DFT-PBEsol gives scheelite-type NaReO4 a mean atomic volume of 13.9 Å^3/atom.
hybrid DFT (HSE06) predicts that BaO3 [Aea2] has a mean atomic volume of 17.0 Å^3/atom.